Computed values

Q: What does PBEsol give for a MgAcReO$_{6}$(11$\bar{2}$0) slab in #149 (10.5 Å thick)?
A: The surface energy is 0.98 J/m².

Task: estimate the r2SCAN result for P substituting for O (5-fold site) in Li3TaO4 in P2/c (1 in 16) (remark: doubtful).
Answer: net spin moment of the cell 1 μB

Task: estimate the r²SCAN-L result for a substitutional Mn impurity at the vanadium site (Mn$_{V}$) (next to 1 Al, 7 Cr and 6 V) in V$_{6}$Cr$_{5}$Al in #12 (1 out of 12) (remark: doubtful: it includes the strain energy of another functional's geometry).
Answer: substitution energy 0.06 eV

Q: What does PBEsol give for Mg4LaIr2 in P42/mnm (remark: without LO-TO splitting)?
A: The highest zone-center phonon frequency is 344 cm⁻¹.

Q: What does LDA give for an In$_{2}$GaSb$_{3}$(010) slab in #44 (13.5 Å thick) (remark: doubtful: it includes the strain energy of another functional's geometry)?
A: The surface energy is 0.57 J/m².

Task: estimate the WC result for a substitutional Sn impurity at the Ta site (SnTa) (site 1 of 2) in Ta$_{2}$W$_{2}$MoSi$_{10}$ in #42 (1 out of 6).
Answer: density of states within about 0.4 eV of the Fermi level 0.193 states/eV per atom

Q: What does LDA give for the (110) surface of Ni2CuAl3 in P4/mmm (8.2 Å film)?
A: The work function is 4.84 eV.

Q: What does r2SCAN give for a substitutional Sc impurity at the Co site (ScCo) in B2 CoFe in #221 (3.7% Sc doping)?
A: The density of states within about 0.4 eV of the Fermi level is 0.417 states/eV per atom, the spin polarisation near the Fermi level is -32.23 %, the net spin moment of the cell is 125.8 μB and the largest spin moment on one atom is 3.094 μB.